Simulation summary

Calculations on the reaction SiH3CH3* → CH3* + SiH3* on Ni/Si-terminated NiSi(111) precovered with 2.6 Si per nm² (1.16 nm² cell) with rev-vdW-DF2 (remark: not checked against measurements) yield a ΔE of reaction with adsorbates at infinite separation of -0.78 eV.
With r²SCAN on r²SCAN+rVV10 geometries, we obtain for a polar o-phase (Pca21) ZrO2 (111) film with 6 layers of metal ions and vacuum on both sides (polar along c, 1×2 in-plane supercell, 2 ion pairs adsorbed (OH⁻ on the positive side, H⁺ on the negative side), 2 substitutional aluminum on zirconium sites and 1 oxygen vacancy per 92 Å² supercell, dopants in the cation plane nearest the positive polar surface) (remark: not checked against measurements; includes a lasting rearrangement of the host) an E_sol (α-Al2O3 and m-ZrO2 references) of 0.302 eV per Al.
With r2SCAN, we obtain for Ga on Ge's site next to interstitial O in diamond-cubic Ge [Fd-3m] (at the measured lattice, charge -1, C1 but nearly Cs symmetry, local vibrational mode: the highest of 2, an asymmetric Ge-O-Ge stretch) a harmonic wavenumber of 827 cm⁻¹, an ω_harm (64-site cell, 1 k-point) of 822 cm⁻¹ and a harmonic wavenumber after ¹⁶O → ¹⁸O isotopic substitution of the defect's oxygen of 784 cm⁻¹.
With PBEsol ΔSCF on HSE06 geometries, we obtain for an O atom (bonded to 2 Al at 1.76 to 1.78 Å and 1 Ga at 1.85 Å; 2.0 Å from the defect's centre; 0.5 Å into the amorphous Al2O3 from the interface) at an O vacancy (charge +2; 1.9 Å into the amorphous Al2O3 from the interface) in a stack of a-Al2O3 on a-InGa3Zn2O8 (remark: atoms' shifts narrowly missed their lab check; one small model of the interface) an O 1s XPS peak shift toward higher binding energy from the average position inside the amorphous Al2O3 before the defect is introduced of 0.62 eV, an initial-state contribution to the O 1s core-level shift relative to the mean line position inside defect-free amorphous Al2O3 of 0.85 eV and an O 1s binding energy shift arising from final-state effects, relative to the average line inside the amorphous Al2O3 in the absence of the defect of -0.23 eV.
Calculations on Ga(C2H5)2I + HI → Ga(C2H5)I2 + C2H6 (gas-phase protonolysis) with PW6B95-D3(BJ)//ωB97X-D3(BJ) yield an enthalpy change of the reaction at 298 K of -147.1 kJ mol⁻¹.
Calculations on a Cu atom (in C10H14CuO4; bonded to 2 O and C, and to 3 Cu of the surface) of the adsorbed product of the step Cu(acac)2 → Cu(acac)* + acac* on bare Cu(111) (coverage 1.14 per nm²) with RPBE ΔSCF on r²SCAN+rVV10 geometries (remark: its lab check passed, but had no case like this; the product may have lower forms; less sure for a transition metal in a compound) yield a Cu 2p3/2 binding energy (referenced to the Fermi level, calibrated to one measured line) of 931.88 eV and a Cu 2p3/2 binding energy shift relative to the substrate peak of -0.93 eV.
Calculations on an extra Rh atom in amorphous TiSi2O6 (charge -1, mean over cells' lowest sites) with r2SCAN (remark: this method missed its lab check; a learned potential made the glass) yield a shortest Rh–X distance (X = any atom) of 2.00 Å.
With r²SCAN+rVV10 on r²SCAN geometries, we obtain for one impact of a neutral 25 eV F atom on bare TiN(100) (incident along the normal, on a line that passes 1.08 Å from N at the top and 1.12 Å from Ti 0.2 Å below the top, slab at 0 K) (remark: not checked against measurements; one trajectory, not a mean) a post-impact energy change, relaxed slab holding the F plus departed species at rest, referenced to the pristine slab plus free projectile of -5.44 eV.
With HSE06 ΔSCF on r²SCAN+rVV10 geometries, we obtain for an O atom (in C3HCoNO4; bonded to C; accepting an H bond from O; one of 3 alike) of reacted Co(CO)3(NO) (turned into C3HCoNO4 (with H from the slab, on Si)) on Si(100)-(2×1) with every dimer capped by one OH and one H, the OH groups aligned on one side of the row (coverage = 0.85/nm2) (remark: its lab check passed, but had no case like this; the surface is metastable, as it has a lower form; other products may be lower) an O 1s binding energy (referenced to the vacuum level of the adsorbate-free surface, calibrated to one measured line) of 537.49 eV.
With HSE06 on r²SCAN geometries, we obtain for an H atom (neighbours Ga at 1.61 Å (which has 3 O), Ga at 1.79 Å (4 O); nearest O at 2.48 and 2.49 Å) at an O vacancy with one H 3.1 Å away (charge 0; as H on metal; the missing O was bonded to 2 Ga and 1 Zn; the metals nearest to the vacant site are In at 1.9 Å, Zn at 2.2 Å, Ga at 2.7 Å, In at 3.0 Å and Ga at 3.1 Å) in amorphous indium gallium zinc oxide with an atomic ratio of In:Ga:Zn = 1:1:2 (remark: a learned potential made the glass; it may ionize in a larger cell; this form is never the stable one in HSE06) a s-projected atomic spin population (PAW sphere) of 0.001 electrons.
With r²SCAN with half a core hole, we obtain for an O atom (neighbours Ga at 1.84 Å (which has 4 O), Zn at 1.89 Å (4 O), Ga at 1.90 Å (4 O); 2.04 Å from the defect) at an O vacancy (charge +2; the missing O was bonded to 1 Ga and 2 Zn; nearest metals Zn at 1.9 Å, Ga at 2.2 Å, Zn at 2.6 Å, Ga at 3.2 Å and Ga at 3.9 Å) in amorphous Ga-Zn oxide (Ga:Zn = 1:2) (1 eV broadening, energy scale calibrated to ZnO's measured peak) (remark: not checked against measurements; a learned potential made the glass; includes a lasting rearrangement of the glass) an oxygen K-edge photoabsorption cross section at peak 1 of 3 of 1.17 Mb, an O K-edge XAS intensity at the top of peak 2 of 3 (as a cross section) of 1.12 Mb and an O K-edge XAS peak height (absolute cross section, 3rd of 3 peaks) of 0.45 Mb.
Calculations on a freestanding (-111)-oriented monoclinic HfO2 (P21/c) thin film with a thickness of 6 cation layers (Hf-site Ca doping in the second metal layer, 1 Ca and 1 vacant O site per 44 Å² of film, uncapped) with r²SCAN+rVV10 (remark: not checked against measurements; includes a move of the O vacancy to the surface) yield a minimum distance r_min from Ca to the O vacancy site of 4.82 Å.